GaIrS2Sn (space group Cm, No. 8) by DFT (r2SCAN) -> index of refraction for c-polarized light 3.274, refractive index n for polarisation along θ = 70° from z, φ = 0° from x 3.353, nb 3.529
ordered Hf0.5Zr0.5S3 (space group Pm, No. 6) by DFT (r2SCAN) -> refractive index with the optical electric field parallel to the z axis 2.304, index of refraction for a-polarized light 2.699, nb 2.841
GaIrS (space group Pmn21) by DFT (r2SCAN) -> index of refraction for a-polarized light 3.961, nb 4.068, index of refraction for c-polarized light 4.367
MgCd4S5 (space group I-4) by DFT (r2SCAN) -> ordinary refractive index 2.244, index of refraction for c-polarized light 2.244
LaGaSe2 (space group Cm) by DFT (r2SCAN) -> refractive index n for polarisation along θ = 3° from z, φ = 0° from x 3.248, refractive index n for polarisation along θ = 87° from z, φ = 180° from x 3.342, nb 3.586
ZnIn2Te3Se (space group P1) by r2SCAN and r2SCAN+rVV10 -> refractive index n for polarisation along θ = 50° from z, φ = −134° from x 2.817, refractive index n for polarisation along θ = 43° from z, φ = 19° from x 2.914, refractive index n for polarisation along θ = 76° from z, φ = 124° from x 2.936
CuLa3Se7Sn (space group P6_3, No. 173) by DFT (r2SCAN) -> ordinary refractive index 2.857, index of refraction for c-polarized light 2.825
ordered GeSe0.5S0.5 (space group R3m, No. 160) by DFT (r2SCAN) -> ordinary refractive index 3.009, index of refraction for c-polarized light 2.637
LiTlHPO3 (space group C2) by DFT (r2SCAN) -> nb 1.810, refractive index n for polarisation along θ = 64° from z, φ = 0° from x 1.829, refractive index n for polarisation along θ = 26° from z, φ = 180° from x 1.858
KHTeOF4 (space group P21) by DFT (r2SCAN) -> refractive index n for polarisation along θ = 25° from z, φ = 180° from x 1.460, nb 1.511, refractive index n for polarisation along θ = 65° from z, φ = 0° from x 1.522
ordered Sn0.5Ge0.5Se (space group Pmc2_1, No. 26) by r2SCAN and r2SCAN+rVV10 -> index of refraction for a-polarized light 3.868, nb 3.663, index of refraction for c-polarized light 3.773
CuEr3S7Si (space group P6_3, No. 173) by DFT (r2SCAN) -> ordinary refractive index 2.643, index of refraction for c-polarized light 2.590
LiO4PRb2 (space group Cmc2_1, No. 36) by DFT (r2SCAN) -> index of refraction for a-polarized light 1.564, nb 1.562, index of refraction for c-polarized light 1.562
Ba8In8O19 (space group Cm, No. 8) by DFT (r2SCAN) -> refractive index n for polarisation along θ = 86° from z, φ = 180° from x 2.056, refractive index n for polarisation along θ = 4° from z, φ = 0° from x 2.110, nb 2.119
LuY3O6 (space group C2) by DFT (r2SCAN) -> nb 1.943, refractive index n for polarisation along θ = 57° from z, φ = 0° from x 1.944, refractive index n for polarisation along θ = 33° from z, φ = 180° from x 1.945
Ca2O6SbY (space group Pc, No. 7) by DFT (r2SCAN) -> refractive index n for polarisation along θ = 9° from z, φ = 180° from x 1.894, nb 1.928, refractive index n for polarisation along θ = 81° from z, φ = 0° from x 1.931
CaO6Y2Zr (space group R3, No. 146) by DFT (r2SCAN) -> ordinary refractive index 1.985, index of refraction for c-polarized light 1.930
melilite-type Be2GeO7Sm2 by DFT (r2SCAN) -> ordinary refractive index 1.912, index of refraction for c-polarized light 1.867
C4H8ClLiO2 (space group P2_12_12_1, No. 19) by r2SCAN and r2SCAN+rVV10 -> index of refraction for a-polarized light 1.563, nb 1.536, index of refraction for c-polarized light 1.536
GeHf3O8 (space group I-42m, No. 121) by DFT (r2SCAN) -> ordinary refractive index 2.152, index of refraction for c-polarized light 2.074
GeSe4Zn2 (space group I-42m, No. 121) by DFT (r2SCAN) -> ordinary refractive index 2.566, index of refraction for c-polarized light 2.633
InPS2Se2 (space group C2, No. 5) by DFT (r2SCAN) -> refractive index n for polarisation along θ = 57° from z, φ = 0° from x 2.400, refractive index n for polarisation along θ = 33° from z, φ = 180° from x 2.443, nb 2.473
CaO4Zn3 (space group Amm2, No. 38) by DFT (r2SCAN) -> index of refraction for a-polarized light 2.046, nb 2.067, index of refraction for c-polarized light 2.012
F3IO (space group P2_12_12_1, No. 19) by DFT (r2SCAN) -> index of refraction for a-polarized light 1.754, nb 1.663, index of refraction for c-polarized light 1.745
B2BaO6Zn2 (space group P2_12_12_1, No. 19) by DFT (r2SCAN) -> index of refraction for a-polarized light 1.768, nb 1.718, index of refraction for c-polarized light 1.764
CdAsP (space group I212121) by DFT (r2SCAN) -> index of refraction for a-polarized light 3.528, nb 3.103, index of refraction for c-polarized light 3.306
Ga2MgO4 (space group P4_122, No. 91) by DFT (r2SCAN) -> ordinary refractive index 1.887, index of refraction for c-polarized light 1.887; vs experiment: Ga2MgO4 (spinel, Fd-3m): refractive index = 2 (single crystal, at 300 nm, ellipsometry)
Ge2S14Y6Zn (space group P3, No. 143) by DFT (r2SCAN) -> ordinary refractive index 2.591, index of refraction for c-polarized light 2.633
CaF10Ti2 (space group C2, No. 5) by DFT (r2SCAN) -> refractive index n for polarisation along θ = 32° from z, φ = 180° from x 1.471, nb 1.479, refractive index n for polarisation along θ = 58° from z, φ = 0° from x 1.481
SiSeS (space group Ima2) by r2SCAN and r2SCAN+rVV10 -> index of refraction for a-polarized light 2.301, nb 1.972, index of refraction for c-polarized light 1.912
BaAg2SiTe3S (space group Cm) by DFT (r2SCAN) -> refractive index n for polarisation along θ = 75° from z, φ = 180° from x 2.560, refractive index n for polarisation along θ = 15° from z, φ = 0° from x 2.817, nb 2.853
ordered SiTe1.5S0.5 (space group Cm, No. 8) by DFT (r2SCAN) -> refractive index n for polarisation along θ = 0° from z, φ = 0° from x 2.161, index of refraction for a-polarized light 2.491, nb 2.787